Simulation summary

* yttrium (Y) [P6_3/mmc], mode I cleavage on (01-12), cut between atomic planes 1.42 Å apart: r2SCAN meta-GGA (remark: a lower, probably false magnetic state was set aside) traction at a rigid opening displacement of 1.05 Å 8.89 GPa, traction at a rigid opening displacement of 1.4 Å 8.40 GPa, traction at a rigid opening displacement of 1.9 Å 6.84 GPa, traction at a rigid opening displacement of 2.6 Å 4.45 GPa, traction at a rigid opening displacement of 3.6 Å 1.97 GPa